Within optB88-vdW, Zn substituting for Al in lanthanum nickel aluminum phosphide La$_2$Ni$_4$AlP$_3$ (No. 115) (1 of 4 replaced) is found to have a density of states within about 0.4 eV of the Fermi level of 0.591 states/eV per atom. Neutral O in an interstitial position in LaCoGeN (No. 129) (supercell of 32 atoms) was studied in rev-vdW-DF2, where its density of states within about 0.4 eV of the Fermi level equals 0.411 states/eV per atom. Lu substituting for Sr in SrCuSb (P63/mmc) (25% Lu) was studied in LDA (VWN), where its density of states within about 0.4 eV of the Fermi level equals 0.357 states/eV per atom. Within PBEsol+D3, Sr$_2$Ga$_3$Al intermetallic (No. 187) is found to have a density of states within about 0.4 eV of the Fermi level of 0.476 states/eV per atom. Within PBEsol, Sn substituting for Mg (next to 4 Mg and 12 Zn) in Mg3TiZn8 (P3m1) (1 in 9) is found to have a density of states within about 0.4 eV of the Fermi level of 0.517 states/eV per atom. Ir substituting for Co in FeCoNiAl intermetallic (No. 216) (1 of 8 replaced) was studied in PBEsol, where its density of states within about 0.4 eV of the Fermi level equals 0.962 states/eV per atom, its spin polarisation near the Fermi level equals -57.07 %, its net spin moment of the cell equals 33.77 μB and its largest spin moment on one atom equals 2.741 μB. Zn substituting for Pt in PtSi2 (Fm-3m) (1 in 16) was studied in LDA, where its density of states within about 0.4 eV of the Fermi level equals 0.351 states/eV per atom. Within SG4, La substituting for Ba in Ba2WInO6 (Fm-3m) (1 in 8) (remark: doubtful: the average over energy may be far from the value at the Fermi level itself, and can even change the other way) is found to have a density of states within about 0.4 eV of the Fermi level of 0.579 states/eV per atom. Pb substituting for In in Pd$_7$In intermetallic (No. 225) (1 of 4 replaced) was studied in r²SCAN, where its density of states within about 0.4 eV of the Fermi level equals 1.139 states/eV per atom. Within optB88-vdW, a neutral Mo-on-S antisite defect (next to 1 Re and 2 Ti) in a sheet of titanium molybdenum rhenium sulfide TiMoReS$_6$ (supercell of 27 atoms) is found to have a density of states within about 0.4 eV of the Fermi level of 0.159 states/eV per atom. Within r²SCAN, the uranium molybdenum sulfide UMo$_6$S$_8$ (No. 148) is found to have a density of states within about 0.4 eV of the Fermi level of 0.427 states/eV per atom, a spin polarisation near the Fermi level of 50.67 % and a largest spin moment on one atom of 2.390 μB. Neutral Xe in an interstitial position in YRhAu$_2$ intermetallic (No. 119) (supercell of 32 atoms) was studied in r²SCAN+D3(BJ) (remark: doubtful: a label or description may not fit the structure that was computed), where its density of states within about 0.4 eV of the Fermi level equals 0.378 states/eV per atom. Within PBEsol, Zn$_3$Al intermetallic (No. 139) is found to have a density of states within about 0.4 eV of the Fermi level of 0.296 states/eV per atom. A neutral Al-on-Ti antisite defect (site 3 of 5) in titanium niobium aluminum carbide Ti$_5$NbAl$_2$C$_4$ (No. 156) (supercell of 48 atoms) was studied in PBEsol, where its density of states within about 0.4 eV of the Fermi level equals 0.314 states/eV per atom. Lu substituting for Sc (next to 5 As and 1 Te) in Sc$_4$As$_3$Te (No. 65) (1 of 16 replaced) was studied in r²SCAN, where its density of states within about 0.4 eV of the Fermi level equals 0.289 states/eV per atom. A neutral Zn-site vacancy in Ca$_6$ZnGa intermetallic (No. 139) (supercell of 32 atoms) was studied in PBEsol (remark: doubtful: it relaxed to a cell whose proportions differ from the given one's by over 8%), where its density of states within about 0.4 eV of the Fermi level equals 0.904 states/eV per atom.